| Compound | Case | Theory | Remark | Result |
|---|---|---|---|---|
| H/Si(110) | reaction H* + H* → H2(g) (recombinative desorption) at two bonded surface atoms (Ge-H and Ge-H), 1.25 nm² slab cell | HSE06-D3(BJ)//r2SCAN+rVV10 with a ωB97M-V cluster correction | not checked against measurements; other bonds change too; the surface rearranged as it relaxed | reaction energy to the separated products 1.61 eV; surface reaction energy excluding product desorption 1.52 eV; E_des of the gaseous product 0.09 eV |
| O vacancy occupied by a single H atom in amorphous In-Ga-Zn-O (In:Ga:Zn = 4:2:3) | defect charge +1, H bridging Ga and Zn at 1.58 and 1.96 Å respectively, H to nearest O 2.59 Å | r²SCAN | a learned potential made the glass; this method's wavenumbers just missed their lab check | highest harmonic vibrational frequency of H 1829 cm-1; Bader net charge on hydrogen -0.43 e |